First-principles data

Formula, Symmetry, System, Theory, Result
Cs2SeF2Cl4, "I4/mmm, No. 139", "sulfur-on-chlorine substitution, 1 in 16", HSE06, calculated widest band gap in the vicinity of the Fermi level 2.059 eV; calculated HOMO-LUMO gap 1.389 eV; net spin magnetisation per cell 1 Bohr magnetons; maximum atom-resolved spin moment 0.578 Bohr magnetons
rubidium sodium gold oxide (RbNa2AuO2), "Pnnm, No. 58", "lithium-on-sodium substitution, 1 in 16", GAM, calculated widest band gap in the vicinity of the Fermi level 2.199 eV; calculated HOMO-LUMO gap 2.199 eV